First-principles data

step in which adsorbed Ru(CH2CHCHCH2)(CO)3 and adsorbed O react to give adsorbed Ru(CH2CHCHCH)(CO)3 and adsorbed OH on Ru(0001) by harmonic transition-state theory on optB88-vdW//rev-vdW-DF2 (remark: the same calculation in rev-vdW-DF2 missed its lab check on barriers; a much lower path may exist) -> log10 of the forward rate constant in s⁻¹ at 200 °C, per site at unit coverages -11.5, log10 of the forward rate constant in s⁻¹ at 300 °C, per site at unit coverages -7.0, log10 of the forward rate constant in s⁻¹ at 400 °C, per site at unit coverages -3.8, log10 of the reverse rate constant in s⁻¹ at 300 °C, per site at unit coverages -4.0